AlMe2Cl adsorbed on α-cristobalite SiO2(101) with 4.9 single silanols per nm², 0.61 intact molecules per nm² | RPBE-D3//r2SCAN+rVV10 (remark: the same calculation in r2SCAN+rVV10 missed its lab check; counts from the monomer, though the vapour can be largely dimers) | adsorption energy (negative if bound): -1.13 eV
complexation reaction [Ge(OH)<sub>4</sub>] + C<sub>6</sub>H<sub>8</sub>O<sub>7</sub> ⇌ [Ge(C<sub>6</sub>H<sub>6</sub>O<sub>7</sub>)(OH)<sub>2</sub>(H<sub>2</sub>O)] + H<sub>2</sub>O in aqueous medium, ligand, in any protonation state: citrate | ωB97M-V/SMD//B3LYP-D4 with no outer waters (remark: not checked against measurements, and ωB97M-V/SMD's mean absolute error on binding constants is 8.1 log units) | log10 of the equilibrium constant at 25 °C: -1.6 | standard Gibbs energy of reaction at 25 °C: 9.4 kJ/mol
OH/NH-covered β-Si<sub>3</sub>N<sub>4</sub>(0001), with 6.0 OH nm⁻² and 6.0 NH nm⁻², reaction O-H* + Ru(EtCp)(dmpd) → O-Ru(EtCp)* + Hdmpd (Ru(EtCp)(dmpd) = (2,4-dimethylpentadienyl)(ethylcyclopentadienyl)ruthenium), 10 Pa gas pressure, 1.50 nm² cell | transition-state theory on optB88-vdW//r2SCAN+rVV10 (remark: not checked against measurements; the slab has a lower form) | Arrhenius activation energy of desorption of the gaseous product (250 °C): 1.46 eV | log10 of the rate constant of desorption of the gaseous product in s⁻¹ (250 °C): 6.9
triply charged cation [Bi(C<sub>2</sub>H<sub>3</sub>N<sub>3</sub>)(H<sub>2</sub>O)<sub>7</sub>]³⁺ in water, square antiprismatic, singlet, ligand bound by 1 ring N, protonated at ring N; ligand, in any protonation state: 1,2,4-triazole | B3LYP-D4/C-PCM with no outer waters | O-H bond length of the most positive H: 0.972 Å | zero-point energy: 607.5 kJ/mol | coordination number of Bi: 8
3R-MoS<sub>2</sub> (R3m), Ta<sub>Mo</sub> center | r2SCAN+rVV10 | Bader charge of the Ta atom (defect charge -1): 1.84 e
amorphous MoO<sub>3</sub> with 4.1 OH/nm² (model of the native oxide on Mo), butanethiol adsorbed, A = 1.46 nm² per cell | r2SCAN+rVV10 (remark: not checked against measurements; one patch of a glass that a learned potential made) | molecular adsorption energy (negative if bound): -0.90 eV
gaseous Ti(GeH3)Cl3⁻, doublet, anion of: trichloro(germyl)titanium | ωB97X-D3(BJ) | lowest Hirshfeld spin population on one Cl atom: 0.01 | highest Hirshfeld spin population on one Cl atom: 0.03
reaction Mo((CH3)3CNH)((CH3)3CN)(NH3)* → Mo((CH3)3CNH)((CH3)3CN)(NH2)* + H* on Mo/N-terminated β-Mo2N(001) | r2SCAN+rVV10//rev-vdW-DF2 (remark: the same calculation in rev-vdW-DF2 missed its lab check; the program warned about an electronic state; the barrier may be too low, as DFT didn't follow the whole path) | activation barrier from the adsorbed reactant: 0.80 eV